First-principles data

tetragonal InGaAs2 (P-4m2), fixed InGaSb2 cell by HSE03 → calculated bandgap 0.0 eV [expt.: unstrained Ga0.5In0.5As (alloy, F-43m): band gap = 0.75 eV]
rhombohedral Cd2Hg3Se5 (R3m) by r²SCAN → E_form -0.4 eV/atom
hexagonal Fe2Au3Ge (P6_3/mmc) by r²SCAN → net magnetic moment μ 1.1 μB/atom
CrIn12 (Im-3) by r²SCAN (remark: not the ground state) → bulk modulus B0 44 GPa
rhombohedral Cd3Zn2SSe4 (R3m) by HSE06 → calculated direct gap Eg,dir 1.659 eV
tetragonal ScRhPtSn (I-4m2), +3% isotropic strain within the (110) plane by vdW-DF-cx → density of states N(E) averaged over approximately EF ± 0.2 eV 0.506 states/eV per atom, Fermi-surface average of vF 2.620 10⁵ m/s
tetragonal RaCrS2 (P4/nmm), +4.5% isotropic strain within the (001) plane by PBEsol → unit-cell edge length a 4.804 Å, c lattice constant 8.960 Å, crystal density 5.494 g/cm3, average nearest-neighbor distance 2.587 Å, min. Ra–1NN distance 3.137 Å, distance from Ra to its farthest first-shell neighbor 3.954 Å
orthorhombic WCrCo (Imma) by PET-OMat-S (machine-learned potential) → Hill shear modulus 108.9 GPa, Hill-averaged Young's modulus 286.2 GPa, Poisson's ratio νH in the Hill approximation 0.315, isotropic aggregate VP 5.559 km/s, polycrystalline shear wave velocity 2.891 km/s, Debye temperature (elastic) 414.7 K
rhombohedral IrCo3Ru (R3m) by SevenNet-l3i5 (machine-learned potential) → c44 66.59 GPa, Poisson's ratio νH in the Hill approximation 0.328, isotropic aggregate VP 5.356 km/s, polycrystalline shear wave velocity 2.712 km/s, Debye temperature (elastic) 390.9 K
orthorhombic InGa4P2As3 (Imm2), -1.5% isotropic strain within the (001) plane by TASK → calculated direct gap Eg,dir 1.702 eV
monoclinic Ag4Fe2Sn2Se7S (Pm) by r²SCAN → calculated bandgap 0.2 eV
trigonal SrCd2P2 (P-3m1) by PBEsol → bulk modulus B0 61 GPa
orthorhombic Au8In2SnPbSb4 (Cmmm) by HSE06 → calculated bandgap 0.0 eV
C6H14O5 (C2), at 4.5 GPa by rVV10 (remark: without LO-TO splitting) → top zone-centre optical mode 3190 1/cm
Sr3As2 (Immm) by r²SCAN → mean atomic volume 40 Å^3/atom
triclinic Pt2NiPdSe8 (P-1) by rVV10 → E_form -0.3 eV/atom
KZnAs (P63/mmc), on the lattice of RbZnAs by TASK → electron effective mass m* 0.11 mₑ
monoclinic Mg2Zn2TeS3 (Cm) by PBEsol → electron effective mass m* 0.17 mₑ
triclinic C20F18N4 (P-1) by DD-RSH-CAM → calculated bandgap 4.9 eV
Nb3Mn5Co3Zn (P3m1), -0.75% uniaxial strain along [0001] by r²SCAN (remark: doubtful) → density of states N(E) averaged over approximately EF ± 0.4 eV 0.975 states/eV per atom, degree of spin polarisation around EF -12.05 %, largest on-site spin moment 2.402 μ_B
trigonal LaIrSbO6 (P312), -4.5% isotropic strain within the (0001) plane by SCAN → R at 589 nm 15.26 %, refractive index at 589 nm 2.282, imaginary refractive index (589 nm) 0.023, refractive index at 193 nm 2.677, imaginary refractive index (193 nm) 1.077
monoclinic Na2Li2RhO4 (C2/m) by optB88-vdW → calculated bandgap 0.0 eV
cubic KCdF3 (Pm-3m) by r²SCAN → calculated direct gap Eg,dir 5.589 eV
tetragonal CO2 (P4_2/mnm) by rev-vdW-DF2 (remark: doubtful) → harmonic average of the effective mass of holes over crystal directions 2.951 mₑ
triclinic C7H6ClNO2 (P-1) by HSE06+D3 (remark: doubtful) → harmonic average of the effective mass of holes over crystal directions 4.655 mₑ
orthorhombic AgAlSTe (I2_12_12_1) by HSE06 (remark: doubtful: it includes the strain energy of another functional's geometry) → E_form -0.6 eV/atom
hexagonal V2MoSe6 (P-6m2) by PBEsol+DMFT → largest long-lived d-shell local moment in the paramagnetic state 0.593 μ_B, largest instantaneous d-electron local moment 1.865 μ_B, m*/m_band 1.630
cubic NaCaCoH6 (F-43m) by MACE-MPA-0 (machine-learned potential) → mean atomic volume 9 Å^3/atom
orthorhombic InAl3AsPSb2 (I2_12_12_1) by HSE06 → calculated bandgap 1.6 eV
hcp Au by PET-OMat-S (machine-learned potential) → softest optical mode frequency at q = 0 (negative if unstable) 36.54 1/cm
cubic HfNb3Co8Al4 (Pm-3m) by HSE06 → density of states N(E) averaged over approximately EF ± 0.4 eV 0.321 states/eV per atom, degree of spin polarisation around EF 30.30 %, largest on-site spin moment 1.273 μ_B
trigonal CuCoRhF6 (P312), ++− spin pattern by r²SCAN → largest on-site spin moment 2.673 μ_B